Computed values

crystal, symmetry, system, functional, mean electron mass [electron masses]
orthorhombic ZrSi₂O₆, #21, "+3.6% biaxial strain in (001), no Poisson relaxation", PBE, 0.82